According to r²SCAN on HSE06 geometries, Cr on Si's site in 4H-SiC (space group P63mc) (4H polytype, charge +1, spin 1/2, on the hexagonal site of Si, about C1 symmetry, nucleus: Cr with 4 C at 1.89 to 1.90 Å, part of the defect and with the most spin) has a spin-up minus spin-down electron count in the atom's Voronoi cell of 1.174 electrons.

According to HSE06 hybrid DFT, Ga on Si's site next to Zn on Si's site in diamond cubic Si (space group Fd-3m) (charge 0, spin 1/2, about Cs symmetry, nucleus: Si with 4 Si at 2.36 to 2.37 Å, 3.82 Å from the atom with the most spin, mean of 2 alike) (remark: probably depends on the cell's size) has a spin-up minus spin-down electron count in the atom's Voronoi cell of 0.019 electrons, a s-orbital spin population in the atom's PAW sphere of 0.001 electrons, a p contribution to the site's PAW-sphere spin magnetisation of 0.009 electrons and a N$_{d}$↑ − N$_{d}$↓ in the atom's PAW sphere of 0.001 electrons.

At the DD-PBE0 on HSE06 geometries level, Fe$_\text{Si}$ in beta-Si$_{3}$N$_{4}$ (charge -1, spin 5/2, about Cs symmetry, nucleus: Si with 4 N at 1.68 to 1.74 Å, 3.07 Å from the atom with the most spin) shows a spin-up minus spin-down electron count in the atom's Voronoi cell of 0.013 electrons.

At the PBEsol on HSE06 geometries level, interstitial H next to interstitial N in monoclinic HfO2 (space group P21/c) (charge -1, spin 1/2, about C1 symmetry, nucleus: Hf with 7 O at 2.05 to 2.33 Å and 1 N at 2.28 Å, 2.28 Å from the atom with the most spin) (remark: this charge is never the stable one) shows a spin-up minus spin-down electron count in the atom's Voronoi cell of 0.013 electrons.